{"formula": "Pu2Ni2In", "sg": "P4/mbm, #127", "xc": "hybrid DFT (HSE06)", "remark": "not the ground state", "calculated band gap [eV]": 0.00}